BEEF-vdW on rescaled rev-vdW-DF2 geometries run on N substituting for one W atom at a depth of 4.4 Å in W(110), N relaxes off the site (remark: the same calculation in rev-vdW-DF2 missed its lab check on pure metals) finished: substitution energy of N for W (N referenced to gas-phase NH3 minus 3/2 H2, W to solid W) = 3.22 eV
r2SCAN+rVV10 on rescaled rev-vdW-DF2 geometries run on Ag substituting for one Rh atom in the first layer of the Rh(111) surface (remark: the same calculation in rev-vdW-DF2 missed its lab check on pure metals; the slab may have a lower magnetic state) finished: ΔE_sub (Ag from Ag(s), Rh to Rh(s)) = 0.05 eV, energy of the impurity at this site relative to the same kind of site 4.3 Å deep (negative means more stable here) = -1.19 eV
r2SCAN+rVV10 on rescaled rev-vdW-DF2 geometries run on one Ta atom filling a single Nb vacancy 3.3 Å beneath the Si-terminated (10-12) facet of NbSi2 (remark: the same calculation in rev-vdW-DF2 missed its lab check on pure metals) finished: ΔE_sub (Ta from Ta(s), Nb to Nb(s)) = 0.21 eV, energy of the impurity at this site relative to the same kind of site 4.1 Å deep (negative means more stable here) = -0.01 eV
RPBE on rescaled rev-vdW-DF2 geometries run on Sn_Si defect 3.1 Å beneath the Ni-terminated (100) surface of δ-Ni2Si, axes b < a < c (remark: the same calculation in rev-vdW-DF2 missed its lab check on pure metals; the clean slab may be magnetic) finished: E_sub (Sn replacing Si, solid α-Sn and solid Si references) = 1.77 eV
RPBE on rescaled rev-vdW-DF2 geometries run on Ti substituting for one Ru atom at a depth of 2.1 Å in Ru(0001) (remark: the same calculation in rev-vdW-DF2 missed its lab check on pure metals) finished: ΔE_sub (Ti from Ti(s), Ru to Ru(s)) = -1.45 eV, energy of the impurity at this site relative to the same kind of site 4.2 Å deep (negative means more stable here) = -0.53 eV
r2SCAN+rVV10 on rescaled rev-vdW-DF2 geometries run on Cl substituting for one Cu atom at a depth of 4.1 Å in Cu(111) (remark: the same calculation in rev-vdW-DF2 missed its lab check on pure metals) finished: ΔE for host + HCl(g) → host with Cl replacing one Cu + ½ H2(g) + Cu(s) = 2.48 eV
r2SCAN+rVV10 on rescaled rev-vdW-DF2 geometries run on Sc in place of one Si atom in the top plane of the Ni/Si-terminated NiSi(111) surface, axes b < a < c (remark: the same calculation in rev-vdW-DF2 missed its lab check on pure metals) finished: ΔE_sub (Sc from Sc(s), Si to Si(s)) = -1.10 eV, energy of the impurity at this site relative to the same kind of site 4.9 Å deep (negative means more stable here) = -1.20 eV
rev-vdW-DF2 run on Ru substituting for one Mo atom in the first layer of the Mo(110) surface (remark: this method missed its lab check on pure metals) finished: ΔE_sub (Ru from Ru(s), Mo to Mo(s)) = 0.02 eV, energy of the impurity at this site relative to the same kind of site 4.4 Å deep (negative means more stable here) = -0.60 eV
rev-vdW-DF2 run on Si substituting for one Pd atom in the first layer of the Pd(100) surface (remark: this method missed its lab check on pure metals) finished: ΔE_sub (Si from Si(s), Pd to Pd(s)) = -2.25 eV, energy of the impurity at this site relative to the same kind of site 3.9 Å deep (negative means more stable here) = -0.25 eV
RPBE on rescaled rev-vdW-DF2 geometries run on indium incorporated substitutionally at one lattice site 4.0 Å into ferromagnetic cobalt from its (0001) surface (remark: the same calculation in rev-vdW-DF2 missed its lab check on pure metals) finished: In_Co defect formation energy with chemical potentials from gas-phase InH3 minus 3/2 H2 for In and the ferromagnetic elemental solid for Co = -0.51 eV
r2SCAN+rVV10 on rescaled rev-vdW-DF2 geometries run on Ru in place of one Ti atom 2.8 Å below the Si/Ti-terminated C54-TiSi2(131) surface, axes a < b < c (remark: the same calculation in rev-vdW-DF2 missed its lab check on pure metals) finished: ΔE_sub (Ru from Ru(s), Ti to Ti(s)) = 0.56 eV, energy of the impurity at this site relative to the same kind of site 4.6 Å deep (negative means more stable here) = 0.25 eV
r2SCAN+rVV10 on rescaled rev-vdW-DF2 geometries run on substitutional S on one Si site 1.9 Å below the Si-terminated PtSi(011) surface, axes b < a < c (remark: the same calculation in rev-vdW-DF2 missed its lab check on pure metals; metastable, as a structure with a displaced host atom lies over 1 eV lower) finished: reaction energy for substituting S for Si, consuming H2S(g) and releasing H2(g) and Si(s) = 1.75 eV, energy of the impurity at this site relative to the same kind of site 5.1 Å deep (negative means more stable here) = -0.29 eV
RPBE on rescaled rev-vdW-DF2 geometries run on substitutional O on one Si site 1.5 Å below the Si-terminated CoSi2(111) surface (remark: the same calculation in rev-vdW-DF2 missed its lab check on pure metals; the thin clean slab is slightly more stable with its upper planes slid; metastable, as the impurity lies over 1 eV lower away from the site) finished: reaction energy for substituting O for Si, consuming H2O(g) and releasing H2(g) and Si(s) = 3.98 eV
RPBE on rescaled rev-vdW-DF2 geometries run on Ti substituting for one Ir atom at a depth of 3.8 Å in Ir(100) (remark: the same calculation in rev-vdW-DF2 missed its lab check on pure metals; the real surface reconstructs, unlike this one) finished: ΔE_sub (Ti from Ti(s), Ir to Ir(s)) = -2.32 eV
r2SCAN+rVV10 on rescaled rev-vdW-DF2 geometries run on Pt in place of one Ti atom 1.3 Å below the Al-terminated Al3Ti(110) surface (remark: the same calculation in rev-vdW-DF2 missed its lab check on pure metals) finished: ΔE_sub (Pt from Pt(s), Ti to Ti(s)) = -0.15 eV, energy of the impurity at this site relative to the same kind of site 4.0 Å deep (negative means more stable here) = 0.14 eV
RPBE on rescaled rev-vdW-DF2 geometries run on Cu replacing one Si atom in the outermost atomic layer of the Si-terminated (112) surface of tetragonal MoSi2 (remark: the same calculation in rev-vdW-DF2 missed its lab check on pure metals; metastable, as the impurity lies lower away from the site) finished: ΔE_sub (Cu from Cu(s), Si to Si(s)) = 0.61 eV, energy of the impurity at this site relative to the same kind of site 4.4 Å deep (negative means more stable here) = -1.10 eV
rev-vdW-DF2 run on Zn_Rh substitutional defect 0.8 Å beneath the Si-terminated MnP-type RhSi(011) surface, axes b < a < c (remark: this method missed its lab check on pure metals) finished: ΔE_sub (Zn from Zn(s), Rh to Rh(s)) = 1.35 eV, energy of the impurity at this site relative to the same kind of site 3.3 Å deep (negative means more stable here) = -0.47 eV
r2SCAN run on Pd at an Ta site in a-Ru50Ta50, mean over sites (remark: not checked against measurements; a learned potential made the glass; only 2 sites gave a value) finished: substitution energy with bulk Pd and bulk Ta as reference states = 0.24 eV
BEEF-vdW on rescaled rev-vdW-DF2 geometries run on Ru in place of one Ir atom 0.8 Å below the Si-terminated IrSi(011) surface, axes b < a < c (remark: the same calculation in rev-vdW-DF2 missed its lab check on pure metals) finished: ΔE_sub (Ru from Ru(s), Ir to Ir(s)) = 0.43 eV, energy of the impurity at this site relative to the same kind of site 3.5 Å deep (negative means more stable here) = 0.12 eV
rev-vdW-DF2 run on one boron atom incorporated substitutionally on the tantalum sublattice 0.9 Å beneath the epsilon-TaN(10-11) surface terminated by nitrogen, B relaxes off the site (remark: this method missed its lab check on pure metals) finished: substitution energy of B for Ta (B referenced to gas-phase BH3 minus 3/2 H2, Ta to solid Ta) = 0.96 eV, energy of the impurity at this site relative to the same kind of site 3.3 Å deep (negative means more stable here) = -1.68 eV
rev-vdW-DF2 run on Co/Si-terminated CoSi(100) slab with Ni substituted for one of its top-layer Si atoms (remark: this method missed its lab check on pure metals; the clean slab may be magnetic; magnetic, but relaxed without spin) finished: substitution energy relative to bulk Si and ferromagnetic bulk Ni = 1.74 eV
r2SCAN+rVV10 on rescaled rev-vdW-DF2 geometries run on Ru in place of one N atom 2.1 Å below the TiN(100) surface, Ru relaxes off the site (remark: the same calculation in rev-vdW-DF2 missed its lab check on pure metals) finished: substitution energy (Ru taken from solid Ru, N returned to gaseous NH3 minus 3/2 H2) = 7.12 eV, energy of the impurity at this site relative to the same kind of site 4.3 Å deep (negative means more stable here) = -0.61 eV
RPBE on r2SCAN geometries run on Cu at an Ta site in a-Ta75Si25, mean over sites (remark: not checked against measurements; a learned potential made the glass) finished: substitution energy with bulk Cu and bulk Ta as reference states = 0.44 eV
RPBE on rescaled rev-vdW-DF2 geometries run on S_Sc in Al3Sc(111) (Al/Sc-terminated, site depth 4.9 Å), S relaxes off the site (remark: the same calculation in rev-vdW-DF2 missed its lab check on pure metals) finished: reaction energy for substituting S for Sc, consuming H2S(g) and releasing H2(g) and Sc(s) = 2.77 eV
r2SCAN+rVV10 on rescaled rev-vdW-DF2 geometries run on one Al atom filling a single Ni vacancy 3.8 Å beneath the Si-terminated (111) facet of NiSi2 (remark: the same calculation in rev-vdW-DF2 missed its lab check on pure metals; metastable, as a structure with a displaced host atom lies lower) finished: Al_Ni defect formation energy (μ_Al from solid Al, μ_Ni from ferromagnetic bulk Ni) = 3.43 eV
r2SCAN+rVV10 on rescaled rev-vdW-DF2 geometries run on one C atom filling a single Ta vacancy 4.2 Å beneath the Si-terminated (10-12) facet of TaSi2, C relaxes off the site (remark: the same calculation in rev-vdW-DF2 missed its lab check on pure metals; a host atom moved far off its site; metastable, as the impurity lies lower away from the site) finished: substitution energy E_subst with CH4 gas minus 2 H2 as the C source and solid Ta as the Ta sink = 6.94 eV
RPBE on r2SCAN geometries run on Ru on Ta's site in amorphous Ta4N5, mean over sites (remark: not checked against measurements; a learned potential made the glass) finished: substitution energy with bulk Ru and bulk Ta as reference states = 2.02 eV
RPBE on rescaled rev-vdW-DF2 geometries run on Ti in place of one Al atom 2.1 Å below the Al/Ru-terminated RuAl(110) surface (remark: the same calculation in rev-vdW-DF2 missed its lab check on pure metals) finished: ΔE_sub (Ti from Ti(s), Al to Al(s)) = -0.60 eV, energy of the impurity at this site relative to the same kind of site 4.2 Å deep (negative means more stable here) = -0.03 eV
rev-vdW-DF2 run on Rh_Ni in NiAl(110) (Al/Ni-terminated, site depth 0.2 Å) (remark: this method missed its lab check on pure metals) finished: Rh_Ni defect formation energy (μ_Rh from solid Rh, μ_Ni from ferromagnetic bulk Ni) = -0.71 eV, energy of the impurity at this site relative to the same kind of site 4.2 Å deep (negative means more stable here) = -0.10 eV
RPBE on rescaled rev-vdW-DF2 geometries run on Ti_Ru in RuSi(110) (CsCl type, Ru/Si termination, depth 2.2 Å) (remark: the same calculation in rev-vdW-DF2 missed its lab check on pure metals) finished: ΔE_sub (Ti from Ti(s), Ru to Ru(s)) = 0.43 eV, energy of the impurity at this site relative to the same kind of site 4.2 Å deep (negative means more stable here) = -0.57 eV
RPBE on rescaled rev-vdW-DF2 geometries run on Cl substituting for one Al atom at a depth of 4.1 Å in Al/Co-terminated CoAl(110) (remark: the same calculation in rev-vdW-DF2 missed its lab check on pure metals) finished: ΔE for host + HCl(g) → host with Cl replacing one Al + ½ H2(g) + Al(s) = 5.90 eV
RPBE on rescaled rev-vdW-DF2 geometries run on substitutional Mo on one Si site 5.3 Å below the Si-terminated ZrSi2(021) surface, axes c < a < b, Mo relaxes off the site (remark: the same calculation in rev-vdW-DF2 missed its lab check on pure metals) finished: ΔE_sub (Mo from Mo(s), Si to Si(s)) = 2.48 eV